Formula; Symmetry; Theory; G [GPa]; Young's modulus E [GPa]; Negative ratio of transverse to axial strain; Crystal density [g/cm^3]; Bulk modulus −V(∂P/∂V) [GPa]; Universal anisotropic index
monoclinic Ca3Sc2TaN6; C2/m; r²SCAN; 112; 275; 0.23; 5.20; 169; 0.05